DFT results

Ti–V$_O$–Al complex (threefold O site) in HfO$_2$ at Δμ(O) = −0.4 eV; HSE (remark: Fermi level 2 eV below the conduction edge); defect formation energy: 3.98 eV
Cl on a fourfold site next to Ti and Mg in Y$_2$O$_3$ at a relative chemical potential Δμ(O) of −4 eV; r2SCAN (Freysoldt) (remark: Fermi level 2 eV below the conduction edge); defect formation energy: 0.290 eV